Calculated properties

formula & space group & system & method & remark & result \\
\hline
GaAs & F$\bar{4}$3m, no. 216 & P_Ga at the Ga core of the 30° Shockley partial dislocation, Burgers vector 1/6⟨112⟩, line along ⟨110⟩, glide plane (111), core structure: glide set, with its core atoms paired along the line, one defect per 16.0 Å of line & r²SCAN & not checked against measurements; includes the potential of a charged line, which depends on the cell & charge transition level ε(+2/+1) at the dislocation core, relative to the bulk VBM 0.62 eV; charge transition level ε(+1/0) at the dislocation core, relative to the bulk VBM 0.77 eV \\
clean C54-TiSi$_2$(001) & - & C atom (in CH3AlCl2; bonded to 3 H and Al, and to Ti of the surface) of reacted AlMeCl2 (inserted into a surface bond), surface concentration Γ = 0.64 nm⁻² & r2SCAN on r2SCAN+rVV10 geometries & the thin slab distorts; the surface is metastable, as it has a lower form; other products may be lower & ground-state QTAIM charge of C -0.78 e; net Bader charge of the core-ionized carbon atom, core-hole charge included -1.37 e; core-hole-induced increase in the adsorbate's Bader electron count (overestimates CT) 0.52 \\
amorphous Ga-Zn-O with Ga:Zn = 1:2 & - & Ga atom (bonded to 4 O at 1.80 to 1.88 Å) (the lower in coupling of 2 such), non-defective cell, melt-quench realization 3 & LAK on r2SCAN geometries & such values missed their lab check; a learned potential made the glass & ⁷¹Ga C_Q -12.6 MHz \\
HfO$_2$ & Pca2$_1$, no. 29 & N$_{O}$ center, 3-fold Hf-coordinated O site, mean distance 2.10 Å, total magnetic moment 1 μB for q = 0 and 0 μB for q = -1, metastable configuration for q = -1 & r²SCAN & from an extrapolated curve; such barriers missed their lab check, and real ones can be far lower & ΔE$_b$ for hole capture, q = -1 (classical, from potential energy curves along the configuration coordinate) 0.06 eV \\
hydroxylated wurtzite-structure ZnO(10$\bar{1}$0) slab with 3.0 on-top OH, 3.0 bridging OH and 3.0 H$_2$O per nm² & - & reaction O-H* + SiH2Cl2 → O-SiH2Cl* + HCl (first ligand exchange), in-plane supercell area 1.34 nm² & rev-vdW-DF2//r2SCAN+rVV10 & r2SCAN+rVV10 missed its lab check on barriers; a higher saddle may lie on the way & energy barrier measured from the adsorbed state 0.68 eV; E$_{TS}$ relative to separated reactants -0.13 eV; barrier for the back reaction out of an intermediate 0.94 eV; energetic span δE, max(E$_j$ − E$_i$) with state j after state i, desorption included 0.75 eV \\
RhSi & Pnma, no. 62 & hafnium diffusion by exchange with a vacancy, substitutional on the Rh site, paired with a Rh vacancy, b < a < c setting, chemical potentials limited by the elemental phases or spontaneous vacancy formation, competing compounds neglected & RPBE on r2SCAN geometries & the same calculation in r2SCAN missed its lab check; may not be converged with the cell's size; an upper bound; diffusion in real samples may be far faster & Q with thermal equilibrium vacancies (Rh-rich limit) 4.97 eV; Q with thermal equilibrium vacancies (Si-rich limit) 3.39 eV \\
transition state of the gas-phase protolysis TaH2(CH3O)Cp2 + CH3OH → TaH(CH3O)2Cp2 + H2 & - & singlet pathway & ωB97X-D3(BJ) & - & abs(ν$_{imag}$) 1070 1/cm; r_Ta–H (extra reactant–reactant bond) 2.01 angstrom; MBO of the extra Ta–H bond between the two reactants 0.23; Σq_Hirshfeld (atoms of reactant 1) 0.03 e \\
gaseous Ta(CH2SiMe3)Cl4 & - & name: tetrachloro(trimethylsilylmethyl)tantalum & G0W0@ωB97X-D3(BJ)//ωB97X-D3(BJ) & not checked against measurements & vertical ionization energy from occupied level 7 (counted from the HOMO, degenerate levels as one) 12.3 eV; vertical ionization energy from occupied level 8 (counted from the HOMO, degenerate levels as one) 13.0 eV; vertical ionization energy from occupied level 9 (counted from the HOMO, degenerate levels as one) 13.5 eV; vertical ionization energy from occupied level 10 (counted from the HOMO, degenerate levels as one) 13.6 eV; vertical ionization energy from occupied level 11 (counted from the HOMO, degenerate levels as one) 13.9 eV; vertical ionization energy from occupied level 12 (counted from the HOMO, degenerate levels as one) 14.1 eV \\
ScCp3 adsorbed on Al/Sc-terminated Al3Sc(111) precovered with 2.5 (Cp) per nm² & - & slab cell with a surface area of 2.03 nm² & optB88-vdW//rev-vdW-DF2 & the same calculation in rev-vdW-DF2 missed its lab check on clean surfaces; the surface itself rearranges; an adsorbed state may be short-lived & adsorption energy, with more negative values meaning stronger binding -1.19 eV; change in E$_{ads}$ with respect to the pristine surface (positive = less strongly bound) 0.32 eV \\
a-InGaZnO (In:Ga:Zn = 5:1:6) & - & O atom (neighbours Zn at 2.02 Å (which has 4 O), Ga at 2.07 Å (5 O), Zn at 2.10 Å (4 O), In at 2.21 Å (5 O); 3.83 Å from the defect) at an O vacancy (charge +2; the missing O was bonded to 4 Zn; nearest metals Zn at 2.0 Å, Zn at 2.1 Å, Zn at 2.1 Å, Zn at 2.3 Å and Ga at 3.3 Å) & r2SCAN ΔSCF & not checked against measurements; a learned potential made the glass; without the cell's charged background, about 0.2 eV higher per unit of positive charge & O 1s core-level shift (CLS) from the mean O binding energy in the pristine film 0.16 eV \\
interstitial oxygen near the interface between amorphous Al$_2$O$_3$ and the underlying amorphous InGaZnO$_4$ & - & site in a-Al$_2$O$_3$ at 0.9 Å from interface no. 2, bound to 2 O in the +2 state and to 3 Al in the -2 state & HSE06 & one site in one model; shallow levels aren't counted; its depth differs with its charge & stable charge state q at E$_F$ = E$_V$ (amorphous InGaZnO$_4$) 2 e; stable charge state at the CBM of amorphous InGaZnO$_4$ -2 e \\
diamond-cubic Ge & Fd$\bar{3}$m, no. 227 & nearest-neighbor P$_{Ge}$–P$_{Ge}$ pair, M$_{tot}$ = 1 μ_B at q = +1, M$_{tot}$ = 0 μ_B at q = 0 & r²SCAN & the pair isn't bound at some charges; this method missed its lab check & (+1/0) defect level above the top of the valence band 0.21 eV; (+1/0) defect level below the bottom of the conduction band 0.24 eV \\
ordered inverse spinel Zn$_2$SnO$_4$ & P4$_1$22, no. 91 & Na$_{Sn}$ center & r²SCAN & this charge state isn't settled & nearest-neighbour Na–O distance, charge state +2 2.15 angstrom; distance of the Na atom from the lattice site, charge +2 0.27 angstrom; nearest-neighbour Na–O distance, charge state 0 2.17 angstrom; distance of the Na atom from the lattice site, charge 0 0.29 angstrom; nearest-neighbour Na–O distance, charge state -1 2.17 angstrom; distance of the Na atom from the lattice site, charge -1 0.29 angstrom \\
Si$_2$N$_2$O & Cmc2$_1$, no. 36 & C$_{i}$ center, in the lowest-energy configuration along its migration path & PBEsol & a rival form or path lies close; not checked against measurements & defect relaxation volume for q = 0 7.3 Å^3 \\
amorphous Ga-Zn-O with Ga:Zn = 2:1 & - & O atom (neighbours Ga at 1.84 Å (which has 5 O), Ga at 1.86 Å (4 O), Ga at 1.96 Å (3 O); 2.85 Å from the defect) at an O vacancy (charge 0; the missing O was bonded to 3 Ga; nearest metals Ga at 1.5 Å, Ga at 1.9 Å, Ga at 2.2 Å, Ga at 3.1 Å and Zn at 3.4 Å) & LAK with a full core hole on r2SCAN geometries & such values missed their lab check; a learned potential made the glass; includes a lasting rearrangement of the glass & O K-edge XANES onset shift (same atom, with defect minus without) -0.84 eV; centre-of-gravity shift of the O K-edge absorption spectrum with respect to the same atom in the defect-free cell -0.09 eV \\
4H-SiC(0001), with one OH on each top Si atom & - & ordered monolayer of the aminosilane C15H35NOSi (O-H* + R-SiMe2(NMe2) → O-SiMe2R* + HNMe2, R = 11-hydroxyundecyl), 2.44 molecules per nm², 1 per cell & BEEF-vdW on rev-vdW-DF2 geometries & this kind of calculation missed its lab check; on the hexagonally stacked one of this polytype's two terraces; such changes were mostly too negative; the uncoated slab has two close forms, which differ in work function & coating-induced vacuum level shift without band bending 0.62 eV \\